{"compound": "gas-phase dissociation (CH2SiH2)3 → C3H11Si3 (SMILES [CH]1[SiH2]C[SiH2]C[SiH2]1) + H", "system": "parent molecule: 1,3,5-trisilacyclohexane", "method": "PBE0-D3(BJ)//ωB97X-D3(BJ)", "remark": "not checked against measurements", "bond dissociation energy at 0 K [eV]": 4.06}
{"compound": "vapor-phase elimination of atomic H from OsH3 to give OsH2", "method": "r2SCAN-D4//ωB97X-D3(BJ)", "remark": "not checked against measurements", "bond dissociation energy at 0 K [eV]": 3.04}
{"compound": "gas-phase dissociation AlF3(NCMe) → AlF3 + MeCN", "system": "NCMe: acetonitrile", "method": "CCSD(T)//ωB97X-D3(BJ)", "remark": "not checked against measurements", "bond dissociation energy at 0 K [eV]": 1.33}
{"compound": "gas-phase dissociation BH2(OEt) → BH(OEt) + H", "method": "B2GP-PLYP-D3(BJ)//ωB97X-D3(BJ)", "remark": "not checked against measurements", "bond dissociation energy at 0 K [eV]": 4.35}
{"compound": "vapor-phase elimination of atomic H from Co(O)H2 to give Co(O)H", "method": "ωB97M-V//ωB97X-D3(BJ)", "remark": "not checked against measurements; the double hybrid and the other functionals disagree; a species has a lower, rearranged form; the neutral has a lower form", "bond dissociation energy at 0 K [eV]": 1.38}
{"compound": "gas-phase dissociation GeH2Me → GeH2 + CH3", "method": "CCSD(T)//ωB97X-D3(BJ)", "remark": "not checked against measurements", "bond dissociation energy at 0 K [eV]": 2.14}
{"compound": "vapor-phase elimination of atomic F from S2F2 to give SSF", "system": "parent molecule: disulfur difluoride", "method": "B2GP-PLYP-D3(BJ)//ωB97X-D3(BJ)", "remark": "not checked against measurements", "bond dissociation energy at 0 K [eV]": 3.03}
{"compound": "vapor-phase elimination of atomic Cl from TeOCl2 to give TeOCl", "method": "r2SCAN-D4//ωB97X-D3(BJ)", "remark": "not checked against measurements", "bond dissociation energy at 0 K [eV]": 2.66}